DFT results

With ωB97M-V/SMD//B3LYP-D4, we obtain for the fifth transition state in the aqueous cleavage of the B-N bond of B(NH2)2-NHB(NH2)2 (a cluster model of boron nitride) by water (helped by H3PO4) (3 further explicit waters, etchant at 1 mol/L, associative path; at this point: B-N breaks) a Wiberg bond order (WBO) of the boron–nitrogen bond to the leaving group of 0.19, an IAO charge on the central B atom of 0.82 e and an IAO partial charge of the leaving nitrogen atom of -0.80 e.